First-principles data

formula	symmetry	measured	method	remark	ΔHf [eV/atom]
Ru₃Pt₅	Cmmm	-	PET-OMat-S (machine-learned potential)	-	0.05
HfZrCuAuSn₄	Pmm2	-	vdW-DF3-opt2	doubtful: it includes the strain energy of another functional's geometry	-0.31
Ni5Mn2Sb	I4/mmm	-	GGA-PBEsol	-	-0.15
BaCuMnTe₃	P2₁/m	-	vdW-DF	doubtful: it includes the strain energy of another functional's geometry	-0.64
NdTe3	Cmcm	-	r2SCAN+D3(BJ)	-	-1.20
Co₂P	Fm3̄m	Co2P (Pnma): formation enthalpy -46.9 kcal/mol, or -0.678 eV/atom (298 K)	LDA	-	-0.64
Ru2NiAgAl6	Amm2	-	PET-OMat-S (machine-learned potential)	-	-0.46
Zn₂PbS₃	P3̄m1	-	r²SCAN	-	-0.62